Calculated properties

| compound | space group | case | theory | remark | result |
|---|---|---|---|---|---|
| initially bare Pt(111), after adsorbing 22.5 O per nm² | - | 0.80 nm² cell | rev-vdW-DF2//r2SCAN+rVV10 | a rebuilt layer, which a real surface needn't reach; r2SCAN+rVV10 missed its lab check on level shifts; r2SCAN+rVV10's magnetism here may be an artefact | work function 6.30 eV; change in work function from the unmodified surface 0.37 eV |
| single gas-phase pair of neutral Sb and Pb atoms | - | in the lowest electronic state located | scalar-relativistic r2SCAN | - | highest occupied orbital energy (0.9 Å apart) -2.52 eV; highest occupied orbital energy (1 Å apart) -2.22 eV; highest occupied orbital energy (1.1 Å apart) -2.54 eV; highest occupied orbital energy (1.2 Å apart) -3.03 eV; highest occupied orbital energy (1.3 Å apart) -3.51 eV; highest occupied orbital energy (1.4 Å apart) -3.94 eV |
| reaction Ru(chd)(CO)3* + O* → Ru(cyclo[CH2CHCHCHCHCH])(CO)3* + OH* on Ru(10-15) | - | chd: 1,3-cyclohexadiene | optB88-vdW//rev-vdW-DF2 | the same calculation in rev-vdW-DF2 missed its lab check; the barrier may be far too high, as the path may not begin at the reactant's lowest pose | activation barrier from the separately adsorbed reactants 1.42 eV |
| polar orthorhombic HfO2 | Pca2_1 | interstitial He (He_i) diffusion, path: the lowest for long-range travel along one line, charge 0 | HSE06 | a rival form or path lies close; not checked against measurements | lowest principal value of the saddle's elastic dipole less the ground state's orientation average (positive if it expands the crystal) -1.8 eV; middle principal value of the saddle's elastic dipole less the ground state's orientation average (positive if it expands the crystal) 6.0 eV; highest principal value of the saddle's elastic dipole less the ground state's orientation average (positive if it expands the crystal) 16.0 eV |
| amorphous InGaZnO4 of low density (5.53 g/cm³) | - | O atom (bonded to 2 In and 2 Zn; 3.98 Å from the defect) at an O vacancy holding one H (charge -1; as H on metal; the missing O was bonded to 3 In and 1 Ga; nearest metals Ga at 2.0 Å, In at 2.2 Å, In at 2.3 Å, In at 2.7 Å and In at 3.0 Å) | r2SCAN | not checked against measurements; a learned potential made the glass; metals trap two of the electrons, and in HSE06 such forms are almost never as stable as charge +1; without the cell's charged background, about 0.2 eV higher per unit of positive charge; with the core hole its sign may differ | initial-state O 1s binding-energy shift (relative to its element's mean in the defect-free film) -0.26 eV; initial-state O 1s binding-energy shift (relative to the same atom without the defect) 0.20 eV |
| amorphous Ta2O5 with 4.7 OH per nm² | - | reaction O-H* + RuO4 → O-RuO3(OH)*, 1.27 nm² cell | r2SCAN+rVV10 | one patch of a glass that a learned potential made; the slab has a lower form | Bader charge of the reacting H atom at the transition state 0.63 e; Bader charge of the reacting Ru atom at the transition state 2.42 e |
| reaction Si(OH)3(OB(OH)2) + H2O2 → B(OH)2(OOH) + Si(OH)4 in aqueous solution | - | 1 mol dm⁻³ in pure water, undissociated forms, no explicit solvent | PBE0-D3(BJ)/SMD//B3LYP-D4 | checked against only a few measurements | Gibbs energy of reaction at 25 °C 5.6 kJ/mol |
| Ta(110) with a top layer of composition Ta0.75Ge0.25 | - | - | PBEsol | the clean slab's structure differs between functionals; the added element's arrangement is assumed | work function 4.4 eV |